DFT results

LuIn3 in Pm-3m, (111) surface, 7.7 Å film by PBE (remark: doubtful) => N(E) within ~0.2 eV of EF 0.556 states/eV per atom
Al₄PAs₃ in Amm2, mercury incorporated on the aluminum sublattice (Hg_Al) (next to 2 As and 2 P), 1 out of 32 by r²SCAN => computed widest band gap in the vicinity of the Fermi level 1.575 eV, computed electronic gap between occupied and empty levels 0.000 eV